DFT results

crystal, space group, case, experimental value, functional, remark, result
alpha-Si3N4, -, -, formation enthalpy = -850.9 kJ/mol (α), MACE-MPA-0 (machine-learned potential), -, heat of formation -1.2 eV/atom
LiHS, Pmc21, "Mn substituting for Li, 12.5% Mn", -, DFT (PBEsol), doubtful, change in cell volume per atom -4.104 %
VWSi4, Cmmm, "(010) surface, 15.6 Å film", -, PBE+rVV10L, doubtful: it includes the strain energy of another functional's geometry, γ_surf 2.7 J/m2
CoRh(11-20) surface, P-6m2, 3.9 Å slab, -, DFT (PBEsol), -, near-E_F spin polarization -13.84 %; largest single-site spin moment (m_max) 1.977 Bohr magnetons
W2Mo2SeTe7, Pm, "Bi substituting for Te (site 5 of 7), 1 in 14", -, rVV10, -, substitution energy 1.0 eV
AlCuNi(11-20) surface, P3m1, 6.7 Å slab, -, PET-OMat-S (machine-learned potential), -, γ_surf 1.5 J/m2
Al3As2Sb(100) surface, Imm2, 8.3 Å slab, -, DFT-LDA, -, E_vac − E_VBM 5.4 eV
ZnMgSe2(11-20) surface, P3m1, 10.4 Å slab, -, DFT (PBE), -, E_vac − E_VBM 6.0 eV
Zn5SeTe4, R3m, -, -, DFT (PBEsol), -, m_h* (harmonic average over directions) 0.189 m_e
α-quartz GeO2(0001) surface, -, 9.5 Å slab, "bulk GeO2 (hexagonal, quartz type, P3121): band gap = 6.6 eV", r2SCAN meta-GGA, -, computed smallest valence-to-conduction band gap at the same k-point 4.268 eV
W4Ti(110) surface, C2/m, 8.4 Å slab, -, DFT (PBE), -, density of states N(E) averaged over approximately E_F ± 0.2 eV 0.835 states/eV per atom
GaInAsSb, R3m, "sulfur substitutional on antimony, sublattice concentration 1/7", -, r2SCAN meta-GGA, doubtful, substitution energy -1.0 eV
RuWN, P4/nmm, -, -, r2SCAN meta-GGA, -, lattice parameter along the a axis 2.815 Å; length of lattice vector c 8.706 Å
GaInSb2(010) surface, Cm, 5.7 Å slab, -, DFT-LDA, doubtful, density of states N(E) averaged over approximately E_F ± 0.2 eV 0.403 states/eV per atom
Ga2In2K(100) surface, I4/mmm, 11.5 Å slab, -, DFT (PBE), doubtful, density of states N(E) averaged over approximately E_F ± 0.2 eV 0.438 states/eV per atom
GaIn3Se5S, P1, -, -, DFT (PBE), -, computed band gap E_g 0.0 eV